tetragonal SrVBi2 (No. 139), -0.5% biaxial strain in the (001) plane; revPBE; density of states within about 0.2 eV of the Fermi energy: 0.460 states/eV per atom; spin polarization around the Fermi energy: 66.13 %; maximum local spin moment: 2.873 μB